Simulation summary

Calculations on YbNi₂P₂ (Fmmm, no. 69) with MACE-MPA-0 (machine-learned potential) yield a bulk modulus of 130 GPa.
Calculations on Ni2SnAs (Pmmn) with MACE-MPA-0 (machine-learned potential) yield a bulk modulus of 118 GPa.
With r2SCAN, we obtain for GaAl₄InP₃Sb₃ (Pm, no. 6) a bulk modulus of 67 GPa.
Calculations on MnRu₂Al₅ (I4/mmm, no. 139) with PET-OMat-S (machine-learned potential) yield a bulk modulus of 152 GPa.
Calculations on Sr2PdAl (R3m) with PET-OMat-S (machine-learned potential) yield a bulk modulus of 37 GPa.
Calculations on TiMo₅PtAl (Pmm2, no. 25) with r2SCAN yield a bulk modulus of 237 GPa.
With PBEsol, we obtain for CsNiC₂N₂Br (I4/mmm, no. 139) a bulk modulus of 39 GPa.
Calculations on Fr2Na3Br5 (C2/m) with PBEsol yield a bulk modulus of 16 GPa.
Calculations on Sr2ZnO3 (C2/c) with MACE-MPA-0 (machine-learned potential) yield a bulk modulus of 73 GPa.
Calculations on Mg4PdBi (C2/c) with PBEsol yield a bulk modulus of 38 GPa.
Calculations on AgInSeTe (R3m, no. 160) with PBEsol yield a bulk modulus of 48 GPa.
With r2SCAN, we obtain for Zr₆GaSb₂ (P6̄2m, no. 189) a bulk modulus of 117 GPa.
Calculations on Gd₃YSc₄O₁₂ (Pm, no. 6) with PBEsol yield a bulk modulus of 175 GPa.
With PET-OMat-S (machine-learned potential), we obtain for TaCo₄Al₃ (I4/mmm, no. 139) a bulk modulus of 178 GPa.
With r2SCAN, we obtain for Mg₃Pd₅AuZn₃ (Imm2, no. 44) a bulk modulus of 128 GPa.
Calculations on Mg₄Ag₃Sn (R3̄m, no. 166) with PBEsol yield a bulk modulus of 64 GPa.